First-principles data

compound, space group, case, theory, result
Ba1 Bi1 Gd1 O6 Sr1, P21, (110) surface, r2SCAN+rVV10, surface energy γ 1.20 J m-2
BaSrO2, R-3m, interstitial F, "the study of a defect (r2SCAN, against HSE06's band edges, with one trapped carrier's self-interaction removed)", mid-gap defect formation energy in the most favourable chemical-potential limit 1.53 eV; interstitial formation energy at mid-gap (elemental reference) -2.54 eV
TiGa4C4, P-3m1, -, GGA-PBEsol, cell volume per atom 11.6 A^3/atom
Ta2V3Si3, I4cm, (110) surface, r²SCAN, surface energy γ 2.85 J m-2